First-principles data

gas-phase reaction SiCl3(NMe2) → SiHCl3 + MeN=CH2 by transition-state theory on ωB97M(2)//PBE0-D3(BJ) (remark: not checked against measurements) -> base-10 logarithm of the high-pressure limiting rate constant (in s⁻¹) at 200 °C -22.9, base-10 logarithm of the high-pressure limiting rate constant (in s⁻¹) at 300 °C -16.6, base-10 logarithm of the high-pressure limiting rate constant (in s⁻¹) at 400 °C -12.2
the gas-phase reaction SnH3(nPr) → SnH4 + propene by transition-state theory on CCSD(T)//PBE0-D3(BJ) (remark: not checked against measurements) -> base-10 logarithm of the high-pressure limiting rate constant (in s⁻¹) at 200 °C -23.9, base-10 logarithm of the high-pressure limiting rate constant (in s⁻¹) at 300 °C -17.3, base-10 logarithm of the high-pressure limiting rate constant (in s⁻¹) at 400 °C -12.7
gas-phase reaction TaH(OEt)4 → Ta(OEt)3 + EtOH by transition-state theory on ωB97M(2)//PBE0-D3(BJ) (remark: not checked against measurements; the saddle lies below the separated products) -> base-10 logarithm of the high-pressure limiting rate constant (in s⁻¹) at 200 °C -12.3, base-10 logarithm of the high-pressure limiting rate constant (in s⁻¹) at 300 °C -7.8, base-10 logarithm of the high-pressure limiting rate constant (in s⁻¹) at 400 °C -4.6
gas-phase reaction Ti(NMe2)3(O2CH) → TiH(NMe2)3 + CO2 by transition-state theory on ωB97M(2)//PBE0-D3(BJ) (remark: not checked against measurements) -> base-10 logarithm of the high-pressure limiting rate constant (in s⁻¹) at 200 °C -6.4, base-10 logarithm of the high-pressure limiting rate constant (in s⁻¹) at 300 °C -2.9, base-10 logarithm of the high-pressure limiting rate constant (in s⁻¹) at 400 °C -0.5
the gas-phase reaction IrHF4 → IrF3 + HF by transition-state theory on ωB97M(2)//PBE0-D3(BJ) (remark: not checked against measurements; spin-orbit coupling is treated only roughly; a ground state's spin is unsure) -> base-10 logarithm of the high-pressure limiting rate constant (in s⁻¹) at 200 °C 6.2, base-10 logarithm of the high-pressure limiting rate constant (in s⁻¹) at 300 °C 7.5, base-10 logarithm of the high-pressure limiting rate constant (in s⁻¹) at 400 °C 8.4
gas-phase reaction Si(NMe2)4 → SiH(NMe2)3 + MeN=CH2 by transition-state theory on ωB97M-V//PBE0-D3(BJ) (remark: not checked against measurements) -> base-10 logarithm of the high-pressure limiting rate constant (in s⁻¹) at 200 °C -24.1, base-10 logarithm of the high-pressure limiting rate constant (in s⁻¹) at 300 °C -17.6, base-10 logarithm of the high-pressure limiting rate constant (in s⁻¹) at 400 °C -13.0
gas-phase reaction SiH3(NMe2) → SiH(NMe2) + H2 by transition-state theory on ωB97M(2)//PBE0-D3(BJ) (remark: not checked against measurements) -> base-10 logarithm of the high-pressure limiting rate constant (in s⁻¹) at 200 °C -15.8, base-10 logarithm of the high-pressure limiting rate constant (in s⁻¹) at 300 °C -10.6, base-10 logarithm of the high-pressure limiting rate constant (in s⁻¹) at 400 °C -7.0
gas-phase reaction ZnMe(NHiPr) → ZnHMe + HN=CMe2 by transition-state theory on PBE0-D3(BJ) (remark: not checked against measurements) -> base-10 logarithm of the high-pressure limiting rate constant (in s⁻¹) at 200 °C -4.9, base-10 logarithm of the high-pressure limiting rate constant (in s⁻¹) at 300 °C -1.8, base-10 logarithm of the high-pressure limiting rate constant (in s⁻¹) at 400 °C 0.4
gas-phase reaction ZnCl(OEt) → ZnHCl + MeCHO by transition-state theory on CCSD(T)//PBE0-D3(BJ) (remark: not checked against measurements) -> base-10 logarithm of the high-pressure limiting rate constant (in s⁻¹) at 200 °C -2.9, base-10 logarithm of the high-pressure limiting rate constant (in s⁻¹) at 300 °C 0.0, base-10 logarithm of the high-pressure limiting rate constant (in s⁻¹) at 400 °C 1.9
gas-phase reaction SiMe3(NHEt) → SiHMe3 + HN=CHMe by transition-state theory on ωB97M(2)//PBE0-D3(BJ) (remark: not checked against measurements) -> base-10 logarithm of the high-pressure limiting rate constant (in s⁻¹) at 200 °C -24.3, base-10 logarithm of the high-pressure limiting rate constant (in s⁻¹) at 300 °C -17.9, base-10 logarithm of the high-pressure limiting rate constant (in s⁻¹) at 400 °C -13.3
gas-phase reaction AlCl2(OiPr) → AlHCl2 + Me2CO by transition-state theory on PBE0-D3(BJ) (remark: not checked against measurements; the saddle lies below the separated products) -> base-10 logarithm of the high-pressure limiting rate constant (in s⁻¹) at 200 °C -0.4, base-10 logarithm of the high-pressure limiting rate constant (in s⁻¹) at 300 °C 2.7, base-10 logarithm of the high-pressure limiting rate constant (in s⁻¹) at 400 °C 4.4
the gas-phase reaction AlH2(tBu) → AlH + isobutane by transition-state theory on ωB97M-V//PBE0-D3(BJ) (remark: not checked against measurements) -> base-10 logarithm of the high-pressure limiting rate constant (in s⁻¹) at 200 °C -14.2, base-10 logarithm of the high-pressure limiting rate constant (in s⁻¹) at 300 °C -9.4, base-10 logarithm of the high-pressure limiting rate constant (in s⁻¹) at 400 °C -6.1